BaCaN4 in C2, #5, biaxially strained by -2% in the (001) plane
functional: HSE
density of states N(E) averaged over approximately E_F ± 0.2 eV: 0.333 states/eV per atom

Ca6PtAg in Amm2, #38, ε_[010] = +2.25%, uniaxial
functional: HSE12+SOC
density of states N(E) averaged over approximately E_F ± 0.2 eV: 0.541 states/eV per atom
E_strain: 0.973 meV/atom
longitudinal stress in uniaxial tension (+) or compression (−): 0.482 GPa